Simulation summary

Formula & Symmetry & Method & Remark & E$_f$ [eV per atom] & lab value \\
\hline
Mg$_2$In$_7$ & No. 162 & DFT-r2SCAN & - & -0.05 & - \\
Y$_4$Zr$_2$As$_5$P & No. 8 & BEEF-vdW & doubtful: it includes the strain energy of another functional's geometry & -1.40 & - \\
VW$_2$GeSi$_5$ & No. 42 & DFT-PBEsol & - & -0.41 & - \\
RaGaAs & No. 156 & PET-MAD-S 1.6 (machine-learned potential) & - & -0.67 & - \\
HfZrTaTe$_2$Se$_4$ & No. 8 & DFT (LDA) & doubtful: it includes the strain energy of another functional's geometry & -0.95 & - \\
MgRh$_2$Al & No. 123 & WC & doubtful: it includes the strain energy of another functional's geometry & -0.81 & - \\
beta-MgMoO4 & C2/m & DFT (LDA) & doubtful: it includes the strain energy of another functional's geometry & -2.59 & formation enthalpy = -329.9 kcal/mol (298 K) \\
ordered In$_{0.2}$Ga$_{0.8}$As & No. 8 & DFT-r2SCAN & - & -0.43 & - \\